Calculated properties

## a free-standing (011) film of 8 cation layers cut from polar orthorhombic (Pca21) HfO2, polar axis c, with 3 HF taken up on each face per 37 Å² cell
LDA on r2SCAN+rVV10 geometries results
remark: not checked against measurements; includes the effect of the field from its faces' net charge; rough, as the bare film leaves this phase
ΔE per adsorbed HF with respect to the clean film (negative when adsorption is favored): -1.953 eV